Computed values

Calculations on perovskite SrTiO3 with 1 Sc substituting for Ti and 1 H interstitial per 8 formula units (most stable configuration found, fully relaxed, P1 symmetry, pseudocubic a ≤ b ≤ c) with DFT-PBEsol (remark: the same calculation in PBEsol on the r2SCAN+rVV10 structure missed its lab check; its symmetry isn't settled) yield an optical permittivity along a of 5.72, an optical permittivity along b of 5.60 and an optical permittivity along c of 5.63.
Calculations on the reaction Hf(acac)* + 3 F* → Hf vacancy + HfF3(acac)(g) at a top Hf atom (originally bonded to already come out onto the surface, 6.3 Å from its site, and has 6 F) on fluorinated monoclinic HfO2(-111), with 18.3 F per nm² (in a rebuilt form of the surface, 1.31 nm² cell) with r2SCAN+rVV10 (remark: not checked against measurements; the surface has many rebuilt forms, and lower ones may exist; the surface is metastable, as it has a lower form) yield a desorption energy of the etch product of 3.62 eV.
With optB86b-vdW, we obtain for an antiparallel bilayer of HfSe2 on ZrSe2 midway between AbC AcB and AbC BaC stacking (atomic planes listed from the bottom, A/B/C for anions, layers strained to share one in-plane unit cell) (remark: not checked against measurements) an electrostatic potential step (vacuum above minus below) of 39.5 mV.
With LAK on r2SCAN geometries, we obtain for an In atom (bonded to 5 O; 3.61 Å from the defect) at an O vacancy holding one H (charge -1; as H on metal; the missing O was bonded to 2 Ga and 2 Zn; nearest metals Zn at 1.3 Å, Zn at 1.6 Å, Ga at 2.3 Å, In at 2.8 Å and Ga at 3.2 Å) in amorphous InGaZnO4 generated with a cooling rate of 3 K/ps (remark: such values missed their lab check, which had only other elements; a learned potential made the glass; it may ionize in a larger cell; metals trap two of the electrons, and in HSE06 such forms are almost never as stable as charge +1) a quadrupole coupling C_Q of ¹¹⁵In of 214 MHz.